Computed values

When the reaction WF6 → WF5* + F* at a full inhibitor layer of acetic acid (bound by AcOH + OH* → C2H3O2* + H2O; 3.4 per nm²) on amorphous SiO<sub>2</sub> with 4.1 OH/nm² (1.45 nm² supercell) is calculated with r2SCAN+rVV10 (remark: one patch of a glass that a learned potential made; the slab has a lower form), the reacting W-O distance at the transition state is 1.89 Å, the reacting F-Si distance at the transition state is 1.61 Å, the reacting W-F distance at the transition state is 2.53 Å and the reacting O-Si distance at the transition state is 2.56 Å.

We ran r2SCAN+rVV10 on the reaction [C2H3O2]* + WF6 → F* + [C2H3O2]WF5* at a full inhibitor layer of acetic acid (bound by AcOH → C2H3O2* + ½ H2; 5.6 per nm²) on clean (100) surface of TiN (1.78 nm² supercell) (remark: an unconfirmed saddle) and found that its reacting W-O distance at the transition state is 2.00 Å, its reacting F-Ti distance at the transition state is 1.86 Å, its reacting W-F distance at the transition state is 2.43 Å and its reacting O-Ti distance at the transition state is 3.65 Å.